Calculated properties

formula	symmetry	case	functional	remark	result
tetragonal ordered Al₀.₅In₀.₅Se	P4/mmm	-	MACE-MPA-0 (machine-learned potential)	-	maximum zone-centre vibrational frequency of the computational cell 156.2 1/cm; ΔH_mix relative to InSe (Fm-3m) and AlSe (Fm-3m) 51.44 meV/atom
monoclinic Na₂TiCrTe₄	P2/m	-	WC	doubtful	N(E) within ~0.2 eV of E_F 0.433 states/eV per atom
AuGeP	P3m1	-	PBEsol	-	volume per atom 17 Å³/atom
tetragonal YTi₂N₃	I4/mmm	under 1.5 GPa pressure	SevenNet-0 (machine-learned potential)	-	volume per atom 11 Å³/atom
orthorhombic TiMoRu₂	Cmcm	using the TiTaRu₂ cell parameters	OFR2	-	N(E) within ~0.2 eV of E_F 0.978 states/eV per atom
Hf3NbTa4Ge4	Amm2	-	PBEsol	-	volume per atom 18 Å³/atom
orthorhombic MgGe₂O₅	Cmcm	-	HISS	-	theoretical minimum vertical band gap 5.567 eV
CaAu2GaAl	I-4m2	-	PET-OMAD-S (machine-learned potential)	-	lowest zone-center optical phonon frequency (negative if imaginary) 62.42 1/cm
orthorhombic InAl₂As₃	Pmn2₁	-	r2SCAN	-	effective mass of electrons 0.15 m₀
ZrTi3S8	P1	-	r2SCAN	-	hole effective mass (harmonic mean over directions) 0.399 m₀; maximum zone-centre vibrational frequency of the computational cell 407.2 1/cm; ΔH_mix relative to TiS₂ (P21/c) and ZrS₂ (P21/c) 14.19 meV/atom
hexagonal TiPdGe	P6₃/mmc	-	PET-OMAD-S (machine-learned potential)	-	stiffness matrix element C44 52.19 GPa; ν (Hill average) 0.333; v_L (polycrystal) 5.356 km/s; speed of sound (shear waves, polycrystal) 2.683 km/s; Debye temperature Θ_D from the average sound velocity 364.3 K
LiCuF2	R-3m	-	HSE06	-	volume per atom 11 Å³/atom